- Ca2RuO5 in P-1: r2SCAN formation energy from the elements -2.11 eV atom⁻¹
- RuCu2O3 in C2/m: r2SCAN formation energy from the elements -0.76 eV atom⁻¹
- RhV4 in C2/m: r2SCAN formation energy from the elements -0.25 eV atom⁻¹
- NaAgFe2S4 in Pc: r2SCAN formation energy from the elements -0.65 eV atom⁻¹
- NiP2Se7 in P-1: r2SCAN+rVV10 formation energy from the elements -0.10 eV atom⁻¹
- Ag4NiPa in P2/m: r2SCAN formation energy from the elements -0.08 eV atom⁻¹
- PtVSi in Pnma: LDA formation energy from the elements -0.67 eV atom⁻¹
- AlAu3O4 in Cccm: r2SCAN formation energy from the elements -1.01 eV atom⁻¹
- CoMgB2O5 in P-1: r2SCAN+U formation energy from the elements -2.50 eV atom⁻¹
- CuMn3Ra2As3Te in P4/nmm: r2SCAN formation energy from the elements -0.90 eV atom⁻¹
- BaHfWO6 in P-1: r2SCAN formation energy from the elements -3.13 eV atom⁻¹
- ScBiO2 in P63/mmc: r2SCAN+rVV10 formation energy from the elements -2.60 eV atom⁻¹
- Ba2La3Ti2Nb2O15 in P-3c1: r2SCAN formation energy from the elements -3.43 eV atom⁻¹
- Bi2B9S9 in P-3m1, nonmagnetic calculation: r2SCAN+rVV10 formation energy from the elements -0.41 eV atom⁻¹
- AlAgCrWVTa in P4mm: r2SCAN formation energy from the elements -0.04 eV atom⁻¹
- Ru2PdO4 in Pmn21: r2SCAN formation energy from the elements -0.79 eV atom⁻¹